Computed values

Ba2LaTaO6 (space group P21/c), under +2.25% shear between [001] and [010] | r2SCAN (remark: doubtful) | electron effective mass m* 0.80 m_0
Ni5CuGa4 (space group P4/mmm) | MACE-MPA-0 (machine-learned potential) | atomic volume 12.2 A^3/atom